Boltzmann equation in PET-MAD, on a structure that the potential relaxed and DFT didn't predicts that PbCdTe₂ (space group P-42₁m) (temperature: 300) has an average lattice thermal conductivity at 300 K from the Boltzmann transport equation with a machine-learned potential of 0.68 W m⁻¹ K⁻¹, a BTE-calculated κ_latt in the direction of easiest heat flow at 300 K (ML interatomic potential) of 0.77 W m⁻¹ K⁻¹, a lattice contribution to the thermal conductivity at 300 K, minimized over direction (Boltzmann equation, ML interatomic potential) of 0.50 W m⁻¹ K⁻¹, an anisotropy factor κ_lat(max)/κ_lat(min) at T = 300 K from the BTE with MLIP force constants of 1.54, a directionally averaged lattice thermal conductivity κL of the isotopically pure crystal at 300 K from the phonon BTE with an ML potential of 0.68 W m⁻¹ K⁻¹ and a mean relative phonon linewidth at 300 K (BTE, machine-learning potential) of 6.33 %.
Boltzmann equation in PET-MAD, on a structure that the potential relaxed and DFT didn't gives Cs2MgSnTe4 (space group I-42m) (temperature: 300) an average lattice thermal conductivity at 300 K from the Boltzmann transport equation with a machine-learned potential of 0.82 W m⁻¹ K⁻¹, a BTE-calculated κ_latt in the direction of easiest heat flow at 300 K (ML interatomic potential) of 1.34 W m⁻¹ K⁻¹, a lattice contribution to the thermal conductivity at 300 K, minimized over direction (Boltzmann equation, ML interatomic potential) of 0.56 W m⁻¹ K⁻¹, an anisotropy factor κ_lat(max)/κ_lat(min) at T = 300 K from the BTE with MLIP force constants of 2.41, a directionally averaged lattice thermal conductivity κL of the isotopically pure crystal at 300 K from the phonon BTE with an ML potential of 0.83 W m⁻¹ K⁻¹ and a mean relative phonon linewidth at 300 K (BTE, machine-learning potential) of 2.56 %.